Computed values

Calculations on triclinic Cd2Hg2STe3 (#1) (-3% [001] uniaxial strain, lateral dimensions fixed) with HSE03 yield a calculated smallest direct gap of 0.604 eV.